DFT results

formula & symmetry & theory & remark & result \\
\hline
CaTiO₃(010)/perovskite CaSnO₃(010) junction & - & r2SCAN+rVV10 & - & ideal work of separation (W_sep) 3.02 J/m^2; smallest cross-interface atomic separation 2.05 angstrom; interface dipole barrier -1.81 eV \\
RuAl(110)/Ag₃AsSe₃(11-20) junction & - & r2SCAN+rVV10 & - & smallest cross-interface atomic separation 2.42 angstrom; interface dipole barrier 0.0537 eV \\
potassium zirconium nitride KZr₂N₃ & P-3m1 & r2SCAN & - & crystal density 5.12 g/cm3; energy above the lowest-energy combination of other phases -128 meV/atom; cohesive energy 5.98 eV per atom \\
BaZnOS(010)/PbSe(100) junction & - & r2SCAN+rVV10 & - & ideal work of separation (W_sep) 0.386 J/m^2; smallest cross-interface atomic separation 3.04 angstrom; interface dipole barrier 0.0283 eV \\
NaBr(100)/SrN₆(011) junction & - & r2SCAN+rVV10 & - & ideal work of separation (W_sep) 0.266 J/m^2; smallest cross-interface atomic separation 2.48 angstrom; interface dipole barrier -0.399 eV \\
Y₃Ir/amorphous HfO₂ gate stack & - & r2SCAN & a learned potential made the glass & work function of the separated electrode 2.93 eV \\
barium strontium oxide Ba₃SrO₄ & Pm-3m & PBE0 & - & bandgap calculated with the PBE0 hybrid functional 4.20 eV \\
GaAs0.5Sb0.5/In0.25Al0.75As on In0.25Ga0.75As(001) & - & HSE06 + spin-orbit coupling & - & conduction band lineup (second layer measured from the first layer) 0.183 eV; valence band lineup (first layer measured from the second layer) 0.925 eV; calculated band gap of the first layer 0.824 eV; calculated band gap of the second layer 1.93 eV \\
Ir(100)/SrTiO₃(100) junction & - & r2SCAN+rVV10 & - & smallest cross-interface atomic separation 2.07 angstrom; interface dipole barrier 1.28 eV \\
P21/c La2Si2O7(011) on F-43m GaP(110) & - & r2SCAN+rVV10 with HSE06 band edges & - & valence band lineup (film measured from the substrate) -2.43 eV; conduction band lineup (film measured from the substrate) 2.31 eV \\
monolayer PtTe2 on Al(111) & - & r2SCAN+rVV10 & - & work of adhesion W_adh for rigid separation 0.758 J/m^2; interlayer spacing at the contact 2.69 angstrom; WF of the contact 4.09 eV; change in vacuum level upon adsorption of the 2D material 0.410 eV \\
LiBr(100) on a RuAl₂(111) substrate, coincidence cell 2 & - & r2SCAN+rVV10 with HSE06 band edges & - & valence band lineup (film measured from the substrate) -3.94 eV; conduction band lineup (film measured from the substrate) 1.60 eV \\
niobium copper silicide Nb₂CuSi₂ & Immm & r2SCAN & - & E_form -0.55 eV per atom \\
Bi₄Si₃O₁₂(110) on a cubic CdS(110) substrate & - & r2SCAN+rVV10 with HSE06 band edges & - & valence band lineup (film measured from the substrate) -1.36 eV; conduction band lineup (film measured from the substrate) 1.36 eV \\
R-3m RbDyO2(10-14) on P2/c InTaO4(110) & - & r2SCAN+rVV10 with HSE06 band edges & 4f levels left out & valence band lineup (film measured from the substrate) 1.43 eV; conduction band lineup (film measured from the substrate) 1.11 eV \\
PdCoO₂(01-15)/NdSb(100) junction & - & r2SCAN+rVV10 & - & ideal work of separation (W_sep) 2.10 J/m^2; smallest cross-interface atomic separation 2.31 angstrom; work function difference (film minus the substrate) 0.323 eV \\
Ti₃AlN(110)/BaSnF₆(01-12) junction & - & r2SCAN+rVV10 & this method failed a lab check: work of separation & ideal work of separation (W_sep) 3.44 J/m^2 \\
4H-SiC–amorphous Ba₀.₅Ti₀.₅O₀.₉₁N₀.₃₉ interface & - & r2SCAN & a learned potential made the glass & insulator density 4.43 g/cm3; insulator's high-frequency relative permittivity ε∞ 4.21 \\
Ti(0001)/K₂O(111) junction, coincidence cell 2 & - & r2SCAN+rVV10 & this method failed a lab check: work of separation & ideal work of separation (W_sep) 0.440 J/m^2 \\
PtCoO₂(0001)/hexagonal BN(0001) junction & - & r2SCAN+rVV10 & - & smallest cross-interface atomic separation 2.08 angstrom; interface dipole barrier 1.72 eV \\
InAs(110)/Zn₂SnO₄(010) [spinel (110)] junction & - & r2SCAN+rVV10 & - & ideal work of separation (W_sep) 1.58 J/m^2; smallest cross-interface atomic separation 2.11 angstrom; interface dipole barrier 0.0507 eV \\
In(101)/BaF₂(111) junction & - & r2SCAN+rVV10 & - & smallest cross-interface atomic separation 2.68 angstrom; interface dipole barrier 0.870 eV \\
TiIr₃(100)/SrTiO₃(100) junction & - & r2SCAN+rVV10 & this method failed a lab check: work of separation & ideal work of separation (W_sep) 3.41 J/m^2 \\
Ni-Cu-Al compound NiCuAl₃ & P2/m & r2SCAN & - & bulk modulus 133 GPa \\